Computed values

Calculations on C substituting for N (site 1 of 2) in HfNb4MoN6 (R3) (16.7% C) with HSE yield a density of states within about 0.4 eV of the Fermi level of 0.220 states/eV per atom.
With GGA-PBEsol, we obtain for the (110) B2 FeSi surface (9.7 Å film) a surface energy of 2.04 J/m2.
With HSE, we obtain for a neutral C interstitial (C$_{\mathrm{i}}$) in scandium oxide (Sc$_3$O) (P6$_3$/mcm) (24-atom cell) a density of states within about 0.4 eV of the Fermi level of 0.687 states/eV per atom.
With PBE0, we obtain for Th$_4$N$_2$Bi$_2$SO (C222) (remark: doubtful: it includes the strain energy of another functional's geometry) an energy of mixing from Th2NBiO and Th2NBiS in the I-4m2 structure of -25.62 meV/atom.
With HSE, we obtain for a neutral vacant C site (Va$_{\mathrm{C}}$) (site 4 of 5) in Ta$_4$Zr$_2$C$_5$Si (Pm) (24-atom cell, from the pure elements) (remark: doubtful: it includes the strain energy of another functional's geometry) a formation energy of 1.68 eV.
Calculations on a neutral Li interstitial (Li$_{\mathrm{i}}$) in Zr$_3$Ge$_3$N$_8$ (Imm2) (28-atom cell, from the pure elements) with HSE (remark: doubtful: it includes the strain energy of another functional's geometry) yield a formation energy of -0.45 eV.
With r²SCAN+D3(BJ)-ATM, we obtain for Ge at the As position (Ge$_{\mathrm{As}}$) (4-fold site) in Ba$_3$PAs (Cmmm) (1 in 6) a net spin moment of the cell of 1 μB and a largest spin moment on one atom of 0.531 μB.
With r²SCAN, we obtain for the (010) surface plane of strontium zirconium oxide (SrZrO$_3$) (C2/c) (10.0 Å film) a surface energy of 1.23 J/m2.
With r²SCAN, we obtain for a (010)-cut slab of Sc-Pt-Pd-Ga compound Sc$_2$PtPdGa$_4$ (about 8 Å thick (on the ordered crystal's own axes), with In for the outermost Ga) a work function of 4.31 eV.
With rev-vdW-DF2, we obtain for the La-Sc-Ni-Sn compound LaScNi$_2$Sn$_2$ (C2/m) a density of states within about 0.4 eV of the Fermi level of 0.626 states/eV per atom.
With SOGGA, we obtain for the (11-20) surface plane of yttrium copper arsenide (Y$_2$CuAs$_2$) (P6$_3$/mmc) (8.1 Å film) a density of states within about 0.2 eV of the Fermi level of 0.551 states/eV per atom.
With r²SCAN, we obtain for lanthanum gallium oxide (La$_3$GaO) (C2/m) a density of states within about 0.4 eV of the Fermi level of 0.814 states/eV per atom.